Computed values

Crystal  Space group  Functional  Result
MnNi₁₄As  P4/mmm, no. 123  r2SCAN  ΔH_f -0.06 eV/atom
Y₂Co₁₂B₇  P6̄, no. 174  r2SCAN  saturation magnetisation μ_0M_s 0.12 T; spin polarization at the Fermi level -31 %
CaAsS₃  P2₁/c, no. 14  r2SCAN  hole mass 4° off the ab-plane normal 1.2 m0; hole effective mass at 4° from the a axis 5.3 m0; hole effective mass along the b axis 7.5 m0
CsOCN  Ima2  r2SCAN  oxygen electric field gradient (V_zz) 11.3 ×10²¹ V/m²; (V_xx − V_yy)/V_zz at the O site 0.01; absolute value of the nuclear quadrupole coupling constant of oxygen 7.00 MHz; highest-frequency O NQR line 2.10 MHz; nitrogen electric field gradient (V_zz) -1.42 ×10²¹ V/m²; (V_xx − V_yy)/V_zz at the N site 0.27
MgIn₂VO₆  P1, no. 1  r2SCAN+U  number of 5s electrons per indium atom in filled states 0.5; occupied In 5s band center relative to the valence band maximum -5.98 eV; number of 5p electrons per indium atom in filled states 0.7; occupied In 5p band center relative to the valence band maximum -4.40 eV; number of 3d electrons per vanadium atom in filled states 2.9; occupied V 3d band center relative to the valence band maximum -3.43 eV
Na5AlO4  Pmmn  r2SCAN  NN Al–O separation 1.79 Å; NN Na–O separation 2.29 Å
Mg(NO₃)₂·2H₂O  P2₁/c, no. 14  r2SCAN+rVV10  m_e* along a 2.8 m0; effective electron mass along c* 4.9 m0; electron effective mass along [010] 10 m0
KTl₂PuCl₆  P2₁/c, no. 14  r2SCAN+U  NN Pu–Cl separation 2.72 Å; NN K–Cl separation 3.09 Å; NN Tl–Cl separation 3.14 Å
thallium antimonide  C2/m, no. 12  r2SCAN+rVV10  number of 5p electrons per antimony atom in filled states 3.2; band center ε_5p − E_F of occupied Sb states -2.89 eV
C₇H₅Cl₃O  P2₁/c, no. 14  r2SCAN+rVV10 shifted to the HSE06 gap  RI (long-wavelength limit) 1.79; electronic part of the relative permittivity (ε_el) 3.20; refractive index at 589 nm 1.83; long-wavelength birefringence 0.274; birefringence value (Δn) at λ = 589 nm 0.306; Abbe number 25
C₂₀H₂₀Cl₄I₂N₄  P1̄, no. 2  r2SCAN+rVV10  rigidity modulus 4.2 GPa; Young's modulus (Y) 11.4 GPa; Poisson ratio (ν) 0.35; D_calc 2.08 g/cm3; bulk modulus B 11.9 GPa; universal anisotropy factor A_U 6.4
Na₂LiZnCl₅  Cmc2₁, no. 36  r2SCAN shifted to the HSE06 gap  RI (long-wavelength limit) 1.67; electronic part of the relative permittivity (ε_el) 2.80; refractive index at 589 nm 1.69; long-wavelength birefringence 0.013; birefringence value (Δn) at λ = 589 nm 0.014; Abbe number 46
Lu₃TlN  Pm3̄m, no. 221  r2SCAN  number of 6p electrons per thallium atom in filled states 2.5; band center ε_6p − E_F of occupied Tl states -2.44 eV; number of 2p electrons per nitrogen atom in filled states 4.1; band center ε_2p − E_F of occupied N states -4.77 eV
VFe₂Pd₆  C2/m, no. 12  r2SCAN  magnetic moment per atom 0.59 μB/atom
MgCoTeO₆  P312, no. 149  r2SCAN+U  average cobalt spin moment with its induced spin polarisation included 1 μ_B
Sr₇CaN₃  P3m1, no. 156  r2SCAN+rVV10  plasma frequency ω_p 1.51 eV; Fermi velocity v_F (rms) 3.22 ×10⁵ m/s; ρ·λ 72.8 ×10⁻¹⁶ Ω m²; lowest plasma frequency ω_p 1.22 eV; highest plasma frequency ω_p in any direction 1.64 eV; resistivity–mean free path product along the best axis 62.8 ×10⁻¹⁶ Ω m²